First-principles data

r2SCAN+rVV10 run on Ba+W co-substituted ZrO2 with the tetragonal P42/nmc structure (cation-site fractions: 6.25% Ba, 6.25% W), stress-free, Zr28Ba2W2O64 SQS supercell, one configuration (remark: the tetragonal cell is distorted, and is tetragonal only on average) finished: Z*(Ba), mean = 2.87 e, Z*(Zr), mean = 5.43 e, Z*(W), mean = 6.33 e, Z*(O), mean = -2.66 e
r2SCAN+rVV10 run on Ba-doped m-Hf0.5Zr0.5O2 (P21/c), 3.12 cat% Ba, with 1.56% compensating O vacancies, +2% biaxial strain relative to the polar phase's (111) plane, lowest-energy orientation for this phase, one Zr16Hf15BaO63 SQS cell finished: Z*(Ba), mean = 2.89 e, Z*(Hf), mean = 5.19 e, Z*(Zr), mean = 5.25 e, Z*(O), mean = -2.62 e
r2SCAN+rVV10 run on Ba-doped m-ZrO2 (P21/c), 3.12 cat% Ba, with 1.56% compensating O vacancies, -1% biaxial strain relative to the polar phase's (001) plane, lowest-energy orientation for this phase, one Zr31BaO63 SQS cell finished: Z*(Ba), mean = 2.91 e, Z*(Zr), mean = 5.29 e, Z*(O), mean = -2.65 e
r2SCAN+rVV10 run on Ba-doped m-Hf0.5Zr0.5O2 (P21/c), 3.12 cat% Ba, with 1.56% compensating O vacancies, stress-free, Zr16Hf15BaO63 SQS supercell, one configuration finished: Z*(Ba), mean = 2.88 e, Z*(Hf), mean = 5.18 e, Z*(Zr), mean = 5.24 e, Z*(O), mean = -2.61 e
r2SCAN+rVV10 run on barium-doped tetragonal HfO2 (space group P42/nmc) with Ba on 3.12% of its cation sites and compensating vacancies on 1.56% of its O sites, -1% biaxial strain relative to the polar phase's (111) plane, lowest-energy orientation for this phase, one Hf31BaO63 SQS cell (remark: the tetragonal cell is distorted, and is tetragonal only on average) finished: Z*(Ba), mean = 2.79 e, Z*(Hf), mean = 5.25 e, Z*(O), mean = -2.63 e
r2SCAN+rVV10 run on Ba-doped m-ZrO2 (P21/c), 6.25 cat% Ba, with 3.12% compensating O vacancies, -2% biaxial strain relative to the polar phase's (111) plane, lowest-energy orientation for this phase, one Zr30Ba2O62 SQS cell finished: Z*(Ba), mean = 2.88 e, Z*(Zr), mean = 5.29 e, Z*(O), mean = -2.65 e
r2SCAN+rVV10 run on monoclinic (P21/c) HfO2 with Ba on 6.25% of the cation sites and compensating vacancies on 3.12% of the O sites, clamped to the polar phase's (001) plane at +2% biaxial strain, in its own lowest orientation, one quasi-random Hf30Ba2O62 cell (remark: the monoclinic phase is strongly distorted) finished: Z*(Ba), mean = 2.85 e, Z*(Hf), mean = 5.10 e, Z*(O), mean = -2.56 e
r2SCAN+rVV10 run on Ba-doped m-HfO2 (P21/c), 9.38 cat% Ba, with 4.69% compensating O vacancies, stress-free, Hf29Ba3O61 SQS supercell, one configuration finished: Z*(Ba), mean = 2.87 e, Z*(Hf), mean = 5.08 e, Z*(O), mean = -2.56 e